1. hydroxylated α-cristobalite SiO₂(101) with 4.9 single silanols per nm², reaction O-H* + O-BCl2* → (O)2BCl* + HCl (later ligand exchange; following O-H* + BCl3 → O-BCl2* + HCl; the grafted B is bonded to one O of the surface), 1.63 nm² surface cell: rev-vdW-DF2//r2SCAN+rVV10 (remark: r2SCAN+rVV10 missed its lab check on barriers) activation energy E_a 0.74 eV, backward barrier from the adsorbed products 0.64 eV
2. otherwise chlorine-covered silicon (001)-(2×1) surface, reaction SiH2Cl2(g) → SiH2Cl* + Cl* (dissociative adsorption) at the two atoms of one dimer (bare Si and bare Si), 2.36 nm² surface cell: HSE06-D3(BJ)//r2SCAN+rVV10 with a ωB97M-V cluster correction (remark: r2SCAN+rVV10 missed its lab check on barriers) ΔE‡ (from the adsorbed state) 0.25 eV, E_TS relative to separated reactants -0.55 eV, activation energy for the back reaction 1.80 eV, overall activation energy, largest rise from any state to a later one 0.25 eV